Task: estimate the ωB97M-V//r2SCAN+rVV10 result for SiHCl3 adsorbed on fluorinated β-Ga2O3(010), with 2.9 terminal F and 8.7 bridging F per nm² (coverage 0.73 per nm², intact) (remark: not checked against measurements; the surface is metastable, as it has a lower form; at best metastable, as a reacted form is lower in r2SCAN+rVV10).
Answer: binding energy to the surface (negative if bound) -0.83 eV

Q: What does r2SCAN+rVV10 give for the reaction OH* + H* → O* + H2(g) (elimination from an adsorbed fragment; the group's H leaves with the other site's H) at two neighbouring top atoms (Ga-OH and Ga-H) on GaN(0001) with H background coverage around the reaction site (H adatoms at 0.75 per surface atom, 1.05 nm² cell) (remark: the surface rearranged as it relaxed)?
A: The d(H–H) at the TS (bond formed) is 0.82 Å, the R(O-H) in the transition-state geometry, bond broken is 1.68 Å, the R(Ga-H) in the transition-state geometry, bond broken is 1.94 Å and the νi(TS), lower bound is 470 1/cm.

Task: estimate the transition-state theory on optB88-vdW//r2SCAN+rVV10 result for the reaction [C5H7O2]* + Ru(tmm)(CO)3 → [C5H7O2]Ru(tmm)(CO)2* + CO (Ru(tmm)(CO)3 = tricarbonyl(trimethylenemethane)ruthenium) at a full inhibitor layer of acetylacetone (enol) (bound by Hacac → C5H7O2* + ½ H2; 2.7 per nm²) on clean W(110) surface (A = 1.48 nm², P = 10 Pa) (remark: not checked against measurements; with estimated vibrations).
Answer: Ea for desorption of the gaseous product (Arrhenius, 250 °C) 1.71 eV and base-10 logarithm of the product desorption rate constant in s⁻¹ at 250 °C 0.8

Task: estimate the HSE06 on r2SCAN geometries result for an O atom (bonded to 1 In and 2 Ga; 2.18 Å from the defect) at interstitial H (charge +1; as a hydroxyl; nearest metals In at 2.4 Å, In at 2.5 Å, In at 2.6 Å, Ga at 3.1 Å and In at 3.1 Å) in amorphous indium gallium zinc oxide with an atomic ratio of In:Ga:Zn = 3:1:1 (remark: such values missed their lab check; a learned potential made the glass).
Answer: C_Q(¹⁷O) 3.98 MHz

Task: estimate the unimolecular rate theory on ωB97M-V//PBE0-D3(BJ) result for gaseous PhEt (10 Pa in 100 Pa of N2, PhEt: ethylbenzene) (remark: this method missed its lab check on main-group rates; faster routes may be missing).
Answer: log₁₀ k_uni,tot (s⁻¹), upper bound for one-step decomposition at T = 100 °C -27.5, log₁₀ k_uni,tot (s⁻¹), upper bound for one-step decomposition at T = 200 °C -17.7, log₁₀ k_uni,tot (s⁻¹), upper bound for one-step decomposition at T = 300 °C -11.3, log₁₀ k_uni,tot (s⁻¹), upper bound for one-step decomposition at T = 400 °C -6.9 and lower bound on decomposition temperature T_dec, defined by a total one-step unimolecular rate of 0.01 s⁻¹ 555 °C

Task: estimate the r²SCAN result for layered hexagonal GaN co-doped with 8.33 cat% Zn and 8.33 cat% Ti, held flat (zero stress, one Ga40Zn4Ti4N48 special quasirandom structure (SQS)) (remark: not checked against measurements).
Answer: a lattice parameter 3.321 Å and unit-cell edge c 4.706 Å

Task: estimate the B2GP-PLYP-D3(BJ)//ωB97X-D3(BJ) result for the gas-phase dissociative ionization e⁻ + La(SiH3)Cl2 → LaCl2 + SiH3⁺ + 2 e⁻ (remark: not checked against measurements).
Answer: thermochemical threshold at 0 K 10.33 eV

Q: What does PBEsol give for a free-standing 0.4 nm thick (111) film of Co (space group Fm-3m) (2 atomic layers)?
A: The relaxed interlayer spacing d_1,2 (layers numbered from the top) is 1.888 Å.

Q: What does PBE0-D3(BJ) give for gaseous Ti(CH2Ph)(NMe2)3?
A: The R(Ti-C), central atom-ligand is 2.139 Å, the R(Ti-N), central atom-ligand is 1.885 Å, the partial charge on the central Ti from IAO population analysis is 1.31 e and the Bader charge of the central Ti atom is 2.05 e.

Q: What does r2SCAN+rVV10 give for the Pt_i defect in h-BN (remark: this charge state isn't settled)?
A: The nearest-neighbour Pt–N distance, charge state +2 is 2.37 Å.

Q: What does LAK on r2SCAN geometries give for a Zn atom (neighbours O at 1.98, 1.99 and 2.00 Å; H at 1.60 Å; nearest metal Zn at 2.75 Å; 1.6 Å from the defect) at an O vacancy holding one H (charge -1; as H on metal; the missing O was bonded to 1 Ga and 3 Zn; nearest metals Zn at 1.8 Å, Zn at 1.9 Å, Zn at 2.0 Å, Ga at 3.0 Å and In at 3.3 Å) in amorphous InGaZnO4 (remark: such values missed their lab check; a learned potential made the glass; it may ionize in a larger cell; metals trap two of the electrons, and in HSE06 such forms are almost never as stable as charge +1)?
A: The ⁶⁷Zn C_Q is -19.4 MHz and the quadrupolar asymmetry parameter ηQ is 0.38.

Task: estimate the RPBE//rev-vdW-DF2 result for the reaction MoF6(g) + 7 SiH2Cl2(g) → MoSi2(s) + 7/2 SiCl4(g) + 3/2 SiF4(g) + 7 H2(g) (remark: this method missed its lab check, putting depositions too far uphill).
Answer: reaction energy (electronic) -6.86 eV, Gibbs free energy of reaction at 200 °C and 1 bar partial pressure of each gas -8.40 eV, Gibbs free energy of reaction at 300 °C and 1 bar partial pressure of each gas -8.67 eV and Gibbs free energy of reaction at 400 °C and 1 bar partial pressure of each gas -8.95 eV

Task: estimate the scalar-relativistic Hartree-Fock result for an isolated pair of neutral Rb and Ba atoms (lowest electronic state found, head-on collision, by centre-of-mass energy) (remark: not checked against measurements).
Answer: distance of closest approach r0 at E = 1000 eV 0.704 Å and distance of closest approach r0 at E = 3000 eV 0.4958 Å

Task: estimate the transition-state theory on rev-vdW-DF2//r2SCAN+rVV10 result for the etch step H2O2(g) → H2O (near the surface, with no covalent bond to it) + O (on its neighbour Ge and the site's own Si), with the surface's Ge-Si parted (the first reaction of H2O2 near the Si-Ge dimer bond of (*Ge)2(*GeH)SiH) on Si0.5Ge0.5(100)(2×1) with one H per dimer atom (initial bond lengths at one Si site: Si–H 1.49 Å, Si–Ge 2.38, 2.39, 2.44 Å, cell area 1.22 nm²) (remark: r2SCAN+rVV10 missed its lab check on barriers; another bond may react more easily; one random arrangement of the alloy).
Answer: log10 of the reaction rate per free site (s⁻¹) from the gas at 1 Torr and 25 °C -2.6, log10 of the reaction rate per free site (s⁻¹) from the gas at 1 Torr and 250 °C -0.4, log10 of the reaction rate per free site (s⁻¹) from the gas at 1 Torr and 600 °C 1.0, log10 of the unimolecular rate constant in s⁻¹ at 25 °C, adsorbed state to transition state 4.1 and log10 of the unimolecular rate constant in s⁻¹ at 250 °C, adsorbed state to transition state 7.5

Task: estimate the PBEsol result for randomly distributed Ni vacancies in NiSi2 (space group Fm-3m, #225) (c = 5.8/100 per lattice site, or 17% relative to Ni sites only).
Answer: electronic density of states at the Fermi energy, N(EF) 0.31 states/(eV atom)

Q: What does r²SCAN give for zinc-blende Al0.67Sc0.33N doped with 12.5% Ca on the cation sublattice and compensated by 4.17% vacancies on the N sublattice (zero stress, one Al26Sc16Ca6N46 special quasirandom structure (SQS)) (remark: not checked against measurements)?
A: The a lattice parameter is 4.643 Å.

Task: estimate the PBEsol result for polar orthorhombic (Pca21) ZrO2 with Ba on 3.12% of the cation sites and compensating vacancies on 1.56% of the O sites ((111) film at +2% biaxial strain, one quasi-random Zr31BaO63 cell, uniform polarization reversal with the polar and spacer layers swapping roles) (remark: not checked against measurements).
Answer: ferroelectric switching energy barrier 37.4 meV per formula unit, energy difference between the reversed and initial states at fixed dopant positions 16.8 meV per formula unit and spontaneous polarization Ps (half the switched charge along c) 44.9 μC/cm2

Task: estimate the LDA on r2SCAN+rVV10 geometries result for a free-standing brookite TiO2(210) slab with 4 cation layers (Miller indices referred to a 9.2 × 5.4 × 5.1 Å cell, clean surface) (remark: not checked against measurements).
Answer: surface energy σ (mean of both faces) 0.96 J/m2 and unsigned vacuum potential jump ΔV_vac between opposite faces 0.00 eV

Q: What does RPBE ΔSCF on r2SCAN+rVV10 geometries give for a Hf atom (in C6H18HfN3; bonded to 3 N, and to N of the surface) of the adsorbed product of the step Hf(NMe2)4 → Hf(NMe2)3* + NMe2* on bare, unpassivated (100) TiN (surface coverage 0.86 nm⁻²) (remark: not checked against measurements; the program warned about the relaxation's electronic state; the product may have lower forms; less sure for a transition metal in a compound)?
A: The core-level Hf 4f7/2 binding-energy shift (relative to Hf bonded to 4 N in gaseous Hf(NMe2)4, after adding the adsorbate-free surface's work function) is -1.99 eV.

Q: What does harmonic transition-state theory on RPBE//rev-vdW-DF2 give for the reaction CH3CH2CH2C* → CH3CH2CHC* + H* on Si-terminated Mo3Si(110)?
A: The lg(k_fwd/s⁻¹) at 200 °C is 7.3, the lg(k_fwd/s⁻¹) at 300 °C is 8.2, the lg(k_fwd/s⁻¹) at 400 °C is 8.9 and the log10 of the site-normalized backward rate constant in s⁻¹ at unit coverages, 300 °C is 11.1.

Q: What does PBEsol give for migration of the helium interstitial in Ir (path: the lowest for long-range travel) (remark: this method missed its lab check)?
A: The lowest eigenvalue of the saddle-point elastic dipole tensor relative to the orientation-averaged ground state (positive for lattice expansion) is -8.7 eV, the intermediate principal component of the activation elastic dipole, saddle point minus orientation-averaged ground state (positive if it expands the crystal) is -0.1 eV and the maximum eigenvalue of the elastic dipole difference P_saddle − ⟨Pgs⟩, with ⟨ ⟩ the average over orientations (positive = expansive) is 14.3 eV.

Q: What does PBEsol on HSE06 geometries give for the Sb_Al defect in alpha-Al2O3 (space group R-3c, #167) (charge -3, spin 1/2, about C1 symmetry, nucleus: Sb with 3 O at 2.12 to 2.34 Å, part of the defect and with the most spin) (remark: this charge is never the stable one; the isotropic part lacks core polarization; in a test radical the isotropic part was over 25% off the all-electron value)?
A: The ¹²¹Sb Fermi contact hyperfine constant is -203 MHz and the ¹²¹Sb dipolar hyperfine coupling T (A∥ = a_iso + 2T) is 422 MHz.

Q: What does DD-RSH-CAM give for the F_P defect in ordered InAs0.25P0.75 (space group P-43m, #215) (ordered alloy)?
A: The nearest-neighbour F–In distance, charge state +2 is 2.18 Å, the off-center displacement of F (charge state +2) is 0.82 Å, the nearest-neighbour F–In distance, charge state 0 is 2.16 Å and the off-center displacement of F (charge state 0) is 1.20 Å.

Q: What does r2SCAN+rVV10//rev-vdW-DF2 give for O-precovered Mo(321) (10.8 O per nm²) with adsorbed MoO2Cl2 (1.11 nm² surface supercell) (remark: the same calculation in rev-vdW-DF2 missed its lab check on clean surfaces; the layer rearranges into a higher form than its reference, and a lower one may exist; an adsorbed state may be short-lived; it may split as it lands)?
A: The shift in adsorption energy vs. the clean surface (positive if weaker) is 3.73 eV.

Q: What does PBEsol give for Ca-Si co-doped wurtzite AlN with 8.33% Ca and 8.33% Si on the cation sites ((0001)-oriented film at +1% biaxial strain, single Al40Ca4Si4N48 special quasirandom structure) (remark: the same calculation in r2SCAN+rVV10 missed its lab check)?
A: The k_t² is 10.6 %.

Q: What does r²SCAN give for an O dangling bond (backed by one Si) with added H near the interface of SiO2 on Si(001) (depth in a-SiO2 = 4.0 Å, relative to interface 1) (remark: one site in one model; a lower structure may be missing; the same calculation in HSE06 missed its lab check)?
A: The binding energy relative to an isolated H atom with the Fermi level at the Si valence band maximum (positive = bound) is 4.30 eV, the binding energy relative to an isolated H atom with the Fermi level at Si midgap (positive = bound) is 3.92 eV and the Eb vs. free H atom (EF = EC of Si, positive if bound) is 3.54 eV.

Q: What does r2SCAN+rVV10 give for tetragonal (P42/nmc) Hf0.5Zr0.5O2 with Ni on 6.25% of the cation sites and compensating vacancies on 3.12% of the O sites (stress-free, one quasi-random Hf15Zr15Ni2O62 cell) (remark: this method missed its lab check)?
A: The energy difference from the polar Pca2_1 phase, E − E(Pca2_1) is 2.4 meV per formula unit.

Task: estimate the HSE06-D3//r2SCAN+rVV10 result for HBr adsorbed on fluorinated bixbyite Y2O3(111), with 3.1 bridging F per nm² (coverage 0.52 per nm², intact) (remark: not checked against measurements; at best metastable, as a reacted form is lower in r2SCAN+rVV10).
Answer: binding energy to the surface (negative if bound) -0.51 eV

Q: What does LAK + Boltzmann transport with a constant mean free path give for Rh2BaSi2 (space group P2_1/c, #14) (r2SCAN-optimized geometry with lattice parameters b < c < a) (remark: not checked against measurements)?
A: The transverse orbital magnetoresistance Δρ/ρ at Bλ = 100 T nm (averaged over three axes) is 2.1 %, the transverse orbital magnetoresistance Δρ/ρ at Bλ = 1000 T nm (averaged over three axes) is 69 %, the longitudinal Lorentz-force magnetoresistance Δρ/ρ0 (three-axis mean, B × mean free path = 100 T nm) is 1.0 % and the longitudinal Lorentz-force magnetoresistance Δρ/ρ0 (three-axis mean, B × mean free path = 1000 T nm) is 21 %.

Q: What does LAK with a full core hole on r2SCAN geometries give for an O atom (of a hydroxyl; neighbours Zn at 1.97 Å (which has 4 O), In at 2.14 Å (5 O); H at 0.970 Å; 0.97 Å from the defect) at interstitial H (charge +1; as a hydroxyl; nearest metals Zn at 2.5 Å, Zn at 2.5 Å, In at 2.7 Å, Ga at 2.9 Å and Zn at 3.0 Å) in amorphous indium gallium zinc oxide with an atomic ratio of In:Ga:Zn = 1:3:6 (remark: such values missed their lab check; a learned potential made the glass; the structure isn't a minimum in HSE06)?
A: The defect-induced shift of the same atom's O K-edge onset is 2.10 eV and the change in oxygen K-edge X-ray absorption centroid energy from that of the same atom without the defect is 0.87 eV.

Q: What does HISS give for the (Be_Al–v_Al) defect complex in AlN (total magnetization (μB): 0 for q = -2, 1 for q = -3) (remark: the spin is unsure; may be a broken-symmetry spin state; the pair isn't bound at some charges)?
A: The configuration-coordinate difference ΔQ between the q = -2 and q = -3 equilibrium geometries is 1.31 amu^½ Å and the largest atom displacement on changing charge state, -2/-3 is 0.13 Å.

Q: What does B2GP-PLYP-D3(BJ)//ωB97X-D3(BJ) give for gaseous HfF4 (name: hafnium tetrafluoride) (remark: not checked against measurements)?
A: The IE_v is 14.96 eV, the adiabatic ionisation potential (AIP) is 14.25 eV, the adiabatic EA is 0.40 eV and the vertical photodetachment energy of the anion is 2.09 eV.